First-principles data

r2SCAN meta-GGA predicts that Ag2SiS3 (space group C2/c) has a mean Bader basin volume (Ag) of 22.7 Å³, a mean Bader basin volume (Si) of 5.9 Å³ and a mean Bader basin volume (S) of 25.7 Å³.
r2SCAN + SOC gives TlLuS2 (space group P63/mmc) a valence spin splitting of 0.00 meV, a valence spin splitting coefficient α of 0.00 eV Å, a conduction spin splitting of 0.00 meV and a conduction spin splitting coefficient α of 0.00 eV Å.
r2SCAN meta-GGA gives Zr2MnIr4Si3 (space group P-4m2) a log moment slope with log volume of 1.32 and a hydrostatic bulk modulus of 214 GPa.
HSE06 hybrid DFT predicts that monoclinic NaCrCl₄ (space group No. 15) has a calculated least direct gap of 3.75 eV.
r2SCAN+rVV10 gives SrCa3Pd2 (space group C2/m) a volume of 31.6 Å³/atom.
r2SCAN meta-GGA predicts that Sr2HfTiO6 (space group Fm-3m) has a field gradient Vzz (Sr) of 0.00 ×10²¹ V/m², a field gradient Vzz (Hf) of 0.00 ×10²¹ V/m², a field gradient Vzz (Ti) of 0.00 ×10²¹ V/m², a field gradient Vzz (O) of 0.111 ×10²¹ V/m², a field gradient's asymmetry (O) of 0.00 and a quadrupole coupling size (O) of 0.069 MHz.
GW (G₀W₀@r2SCAN) predicts that rhombohedral BaCo(SeO₄)₂ (space group No. 148) has a calculated least direct gap of 4.20 eV, a calculated band gap with spin-orbit coupling of 4.00 eV, a distance between the two spins' valence tops of 1.13 eV, a distance between the two spins' conduction bottoms of 0.11 eV, a quasiparticle weight at valence top of 0.70 and a quasiparticle weight at conduction bottom of 0.82.
r2SCAN meta-GGA gives K2Na3AuO4 (space group C2/m) a shear modulus of 16.0 GPa, a Young's modulus of 43.3 GPa, a Poisson ratio of 0.35, a density of 4.10 g/cm³, a hydrostatic bulk modulus of 48.3 GPa and a universal anisotropy index of 3.5.